Simulation summary

r²SCAN predicts that a (001)-oriented surface of Ba3Al2Ge2 (Immm) (outermost layer Ba, subsurface Ge) has an outer atoms move out from slab middle (Ba) of 0.02 Å.

r²SCAN+rVV10 predicts that a (100)-oriented surface of Sn3Se4 (C2/m) (outermost layer a half layer of Sn, subsurface 2 Se) has an outer atoms move out from slab middle (Sn) of -0.01 Å.

r²SCAN predicts that the (110) surface of Y3GaN (Pm-3m) (ending in half a plane of Y over YGaN) has an outer atoms move out from slab middle (Y) of -0.34 Å.

r²SCAN predicts that a (001)-oriented surface of NbSi (Cmcm) (outermost layer a half layer of NbSi, subsurface NbSi) has an outer atoms move out from slab middle (Nb) of -0.40 Å and an outer atoms move out from slab middle (Si) of 0.05 Å.

r²SCAN+rVV10 gives a (001)-oriented surface of yellow TlI (outermost layer TlI, subsurface TlI) an outer atoms move out from slab middle (Tl) of -0.11 Å and an outer atoms move out from slab middle (I) of -0.01 Å.

r²SCAN gives a (10-10)-oriented surface of Li3As (P63/mmc) (outermost layer a half layer of Li, subsurface Li2As) an outer atoms move out from slab middle (Li) of -0.08 Å.

r²SCAN predicts that the (001) surface of Lu6Ge4O17 (P2/c) (ending in Lu over O and O) has an outer atoms move out from slab middle (Lu) of -0.39 Å.

r²SCAN predicts that the (100) surface of BaRh2Ge4S6 (Pbca) (ending in S over Ge) has an outer atoms move out from slab middle (S) of -0.15 Å.

r²SCAN+U gives a (10-14)-oriented surface of CaVO2 (R-3m) (outermost layer CaVO2, subsurface CaVO2) an outer atoms move out from slab middle (O) of -0.02 Å, an outer atoms move out from slab middle (V) of -0.12 Å and an outer atoms move out from slab middle (Ca) of 0.06 Å.

r²SCAN predicts that a (100)-oriented surface of PtZn2Al6 (Immm) (outermost layer PtZn2Al6, subsurface PtZn2Al6) has an outer atoms move out from slab middle (Pt) of -0.10 Å and an outer atoms move out from slab middle (Zn) of 0.11 Å.

r²SCAN gives the (110) surface of L12 PdCu3 (Pm-3m) (ending in half a plane of Cu over PdCu) an outer atoms move out from slab middle (Cu) of -0.20 Å.

r²SCAN+rVV10 gives a (0001)-oriented surface of Sc2SbTe (P63/mmc) (outermost layer a half layer of Te, subsurface Sc) an outer atoms move out from slab middle (Te) of 0.01 Å.

r²SCAN+U predicts that a (112)-oriented surface of CoCrO4 (Cmcm) (outermost layer O, subsurface O) has an outer atoms move out from slab middle (O) of 0.21 Å.

r²SCAN+rVV10 predicts that the (110) surface of Al2GeTe (I-42d) (ending in Al over GeTe) has an outer atoms move out from slab middle (Al) of -0.62 Å.

r²SCAN+rVV10 gives a (010)-oriented surface of Sr3P4 (Fdd2) (outermost layer SrP, subsurface SrP2) an outer atoms move out from slab middle (P) of -0.01 Å and an outer atoms move out from slab middle (Sr) of -0.06 Å.

r²SCAN predicts that a (001)-oriented surface of LiSr2NH2 (Pnma) (outermost layer H (out of LiH), subsurface Li (out of LiH) and Sr) has an outer atoms move out from slab middle (H) of -0.35 Å.